First-principles data

Task: estimate the DFT-HSE06 result for a Mo_i center in 4H-silicon carbide in P63mc, no. 186 (4H polytype, charge +2, spin 1, about Cs symmetry, nucleus: Si with 4 C at 1.88 to 1.89 Å, 3.66 Å from the atom with the most spin, mean of 2 alike) (remark: the ground state is unsure; the isotropic part lacks core polarization).
Answer: A_iso(²⁹Si) -4.80 MHz and b(²⁹Si) (A∥ = a + 2b) -0.75 MHz